DFT results

formula  space group  method  remark  magnetic moment [μB per atom]
Ni₂MnTe₂  P3̄m1  r2SCAN  -  0.7
TiFeAl  P3̄m1  r2SCAN  the magnetic order is undecided  0.0
La₃CuS₅  P6₃cm  rev-vdW-DF2  -  0.0
Cu3NiO6  C2/m  r2SCAN+U  -  0.3
Ni₉Ge  P4/mmm  r2SCAN  the magnetic order is undecided  0.5
GaTaO₂  Cmmm  r2SCAN  -  0.0
CaAgCuCl4  P4/mmm  r2SCAN  -  0.0
Cr₅B₂As  I4/mcm  r2SCAN  -  0.0
Ni3In2O6  C2/m  r2SCAN  -  0.0
Nb₇C₂  P2₁  r2SCAN  -  0.0
HfTa₂O₇  P2₁2₁2₁  r2SCAN+rVV10  -  0.0
Au₂RuO₅  Imma  r2SCAN+rVV10  -  0.0